Calculated properties

- α-cristobalite SiO2(101) with 4.9 single silanols per nm², etch step (*NH)(*O)2SiF + HF(g) + HF(g) → (*NH)(*O)SiF2 + *OH + HF(g) (HF breaking the Si-O back bond, with a second HF as the proton's relay; NH in place of one of the site's O neighbours), 1.63 nm² cell: r²SCAN+rVV10 highest occupied eigenvalue of the reacted slab, referenced to the vacuum level, with no gas-phase products present -8.13 eV, vacuum-aligned lowest unoccupied level of the product slab, free of gaseous products -1.66 eV, shift in the out-of-plane dipole per cell relative to the pre-step surface (positive toward vacuum, after reaction and loss of any volatile product) -0.19 e Å
- initially bare Si(100), with buckled dimers (p(2×2)), after adsorbing 6.8 H per nm², 1.18 nm² cell: HSE06//r²SCAN+rVV10 (remark: r2SCAN+rVV10 missed its lab check on level shifts) VBM position of the slab on the absolute vacuum scale -5.46 eV, E_LUMO − E_vac of the slab -3.59 eV
- a-Si3N4 surface model with 4.3 NH2 sites and 4.3 NH sites per nm², etch step (*N)3SiF + HCl(g) → (*N)2SiClF + *NH (HCl breaking the Si-N back bond), at the Si atom initially bonded to one F (1.61 Å) and three N (1.74, 1.74, 1.75 Å), 1.74 Å bond cleaved, 1.16 nm² surface cell: r²SCAN+rVV10 (remark: one patch of a glass that a learned potential made; one site of one small amorphous model; the surface is metastable, as it has a lower form) HOMO level of the slab before the etch step (E_vac = 0) -4.72 eV, lowest unoccupied level of the slab relative to the vacuum level before reaction -0.86 eV